First-principles data

monoclinic zirconium(IV) oxide [#14], titanium dopant on a zirconium site neighboring a lanthanum dopant on a zirconium site, charge 0, spin 1/2, about C1 symmetry, nucleus: Zr with 7 O at 2.01 to 2.35 Å, 2.16 Å from the atom with the most spin | HSE06 hybrid DFT (remark: a lower, rearranged state exists; the isotropic part is numerically unsure by about 3 MHz; the isotropic part lacks core polarization) | isotropic hyperfine parameter a for zirconium-91: 7.14 MHz
zircon-type ZrSiO₄, silicon–oxygen divacancy, charge -3, spin 1/2, about Cs symmetry, nucleus: Zr with 7 O at 2.14 to 2.30 Å, with the most spin | DD-PBE0 on HSE06 geometries (remark: hardly checked against measurements for such a metal; much of the isotropic part may be the PAW potential's error; the isotropic part is numerically unsure by about 3 MHz; the orbital term is left out, and may be large; the isotropic part lacks core polarization) | isotropic hyperfine parameter a for zirconium-91: -71.6 MHz